Ca3LaSn12 (P4/mmm), neutral N interstitial, 32-atom cell / r2SCAN / electronic density of states near the Fermi level (within about 0.4 eV) 0.417 states/eV per atom
CoCuScSn (F4̄3m, no. 216), neutral Co-on-Sc antisite defect, 32-atom cell / PBEsol / electronic density of states near the Fermi level (within about 0.4 eV) 0.702 states/eV per atom / spin polarization near E_F -7.46 % / total spin moment per cell 1.695 μB / maximum local spin moment 1.123 μB